First-principles data

* gold (Fm-3m, cubic), Au-site Ca at the (111) ISF: r2SCAN (VASP) Q_Bader(Ca), site nearest the fault plane 1.4 e, minimum Ca–Au separation for the site nearest the fault plane 2.957 angstrom, off-center displacement of Ca at the site closest to the fault plane 0.02 angstrom, QTAIM charge of Ca at a site remote from the fault 1.4 e, d_min(Ca–Au) far from the fault 2.953 angstrom, off-site shift Δr(Ca) at a site remote from the fault 0.00 angstrom
* bare (110)-oriented molybdenum surface, ordered monolayer of the thiol C10H5F17S (R-SH → RS* + ½ H2, R = 1H,1H,2H,2H-perfluorodecyl), 3.58 molecules per square nanometre, with 1 in the computational cell: rev-vdW-DF2 number of gauche defects in the chains 0 per cell, number of adsorbate–surface bonds averaged over the molecules 3 per molecule, bond length ⟨r(S_mol–Mo_surf)⟩ 2.52 angstrom
* pre-reaction complex of the gas-phase protolysis Rh(CH₂CHCH₂)₃ + HCOOH → Rh(CH₂CHCH₂)₂(HCOO) + CH₃CHCH₂, singlet spin state: PW6B95-D3(BJ)//ωB97X-D3(BJ) (remark: not checked against measurements) relative enthalpy ΔH at 298 K (isolated reactants taken as zero) -30.4 kJ mol⁻¹
* hafnia (Pca2₁, orthorhombic), tantalum on the hafnium site (Ta_Hf), total magnetic moment 0 μB for q = -3 and 1 μB for q = -4: r2SCAN meta-GGA (remark: this method missed its lab check) ε(−4/−3) − Ev 4.70 eV, Ec − ε(−4/−3) 0.23 eV
* β-Si3N4(0001) with 6.0 NH2 and 6.0 NH per nm², band of the antisymmetric N-H stretch of weakly hydrogen-bonded NH2 bonded to Si (2 modes per cell) at the reacting site before the step N-H* + SiMe3Cl → N-SiMe2Cl* + CH4, 1.5 nm² cell: GGA-PBEsol (remark: not checked against measurements) infrared band strength per cell for out-of-plane polarisation 15 km/mol
* amorphous TiO₂ with 4.1×10¹⁴ OH/cm², reaction O-H* + Hf(NMe2)4 → O-Hf(NMe2)3* + HNMe2 (Hf(NMe2)4 = tetrakis(dimethylamido)hafnium) at a full inhibitor layer of bis(dimethylamino)dimethylsilane (bound by SiMe2(NMe2)2 + H* → SiC4H12N* + C2H7N; 2.0 per nm²), less one molecule per cell,, A = 1.46 nm², P = 10 Pa: transition-state theory on HSE06-D3(BJ)//r2SCAN+rVV10 (remark: not checked against measurements; an unconfirmed saddle; one patch of a glass that a learned potential made; with estimated vibrations) log10 of net reaction events per site per second at 150 °C, disregarding competing reactions 3.5, log10 of net reaction events per site per second at 250 °C, disregarding competing reactions 4.0, log10 of net reaction events per site per second at 350 °C, disregarding competing reactions 3.2
* low-density a-InGaZnO₄ model with ρ = 5.53 g·cm⁻³, Zn atom (neighbours O at 1.89, 1.89 and 1.91 Å; nearest metal Ga at 2.99 Å; 2.59 Å from the defect) at an O vacancy (charge +2; the missing O was bonded to 2 In and 1 Zn; nearest metals In at 2.2 Å, In at 2.4 Å, Zn at 2.6 Å, Zn at 3.7 Å and Zn at 3.7 Å): LAK on r2SCAN geometries (remark: such values missed their lab check; a learned potential made the glass) ⁶⁷Zn quadrupole coupling C_Q (eQV_zz/h) 54.9 MHz, asymmetry parameter η of the electric field gradient tensor 0.03
* isolated system of one neutral vanadium atom and one neutral krypton atom, zero of energy at infinitely separated atoms, lowest electronic state obtained: scalar-relativistic MP2 (remark: not checked against measurements) potential energy of interaction with the atoms 1.6 Å apart 11.70 eV, potential energy of interaction with the atoms 1.8 Å apart 5.446 eV, potential energy of interaction with the atoms 2 Å apart 2.406 eV, potential energy of interaction with the atoms 2.2 Å apart 1.006 eV, potential energy of interaction with the atoms 2.4 Å apart 0.400 eV, potential energy of interaction with the atoms 2.6 Å apart 0.155 eV